Calculated properties

a-HfO2 slab with 6.7 surface OH per nm², reaction Hf(NMe2)4 → HfC8H24N4(H)* (in which the surface's O-H bond parts, with what it took from the surface in brackets; Hf(NMe2)4 = tetrakis(dimethylamido)hafnium) at a full inhibitor layer of trimethoxy(propyl)silane (bound by Si(nPr)(OMe)3 + H* → SiC5H13O2* + CH4O; 2.5 per nm²), less one molecule per cell,, at a gas pressure of 10 Pa, in a 1.19 nm² simulation cell
functional: transition-state theory on optB88-vdW//r²SCAN+rVV10
remark: not checked against measurements; one patch of a glass that a learned potential made; with estimated vibrations
log10 of the rate constant from the adsorbed state in s⁻¹ at 250 °C: 4.9

W(110) (clean surface), reaction HfCp(NMe2)3 → C11H22HfN3* + H* (by C-H scission; HfCp(NMe2)3 = (cyclopentadienyl)tris(dimethylamido)hafnium) at a full inhibitor layer of octylphosphonic acid (bound by OctPO3H2 → PC8H18O3* + ½ H2; 5.4 per nm²), less one molecule per cell,, at a gas pressure of 10 Pa, in a 1.48 nm² simulation cell
functional: transition-state theory on rev-vdW-DF2//r²SCAN+rVV10
remark: not checked against measurements; a surface atom is drawn up, over an unknown barrier; from a constrained structure, not a true saddle; the reference layer relaxed to a lower form; with estimated vibrations
log10 of the rate constant from the adsorbed state in s⁻¹ at 250 °C: -74.7

bare C54 TiSi2(001) surface, reaction HfCp2Cl2 → Hf(C5H5)Cl2* + C5H5* (with further changes of bonds; HfCp2Cl2 = dichlorobis(cyclopentadienyl)hafnium), at a gas pressure of 10 Pa, in a 1.57 nm² simulation cell
functional: transition-state theory on rev-vdW-DF2//r²SCAN+rVV10
remark: this method missed its lab check on sticking probabilities; a higher saddle may lie on the way; other bonds change too; the adsorbed molecule has a nearly broken bond; the saddle may be that of another motion; the slab has a lower form
log10 of the rate constant from the adsorbed state in s⁻¹ at 250 °C: 12.9

(0001) surface of wurtzite CoO bearing 5.7 bridging OH groups per square nanometre, representing cobalt native oxide, reaction [C6H5N]H* + MoCl5 → [C6H5N]MoCl4* + HCl at a full inhibitor layer of aniline (bound by aniline + OH* → C6H6N* + H2O; 3.6 per nm²), at a gas pressure of 10 Pa, in a 1.40 nm² simulation cell
functional: transition-state theory on optB88-vdW//r²SCAN+rVV10
remark: not checked against measurements; from a constrained structure, not a true saddle; its electronic state is in doubt; the adsorbed precursor is ionized, so this holds only at about one per cell; this method nearly closes the oxide's gap; with estimated vibrations
log10 of the rate constant from the adsorbed state in s⁻¹ at 400 °C: 6.9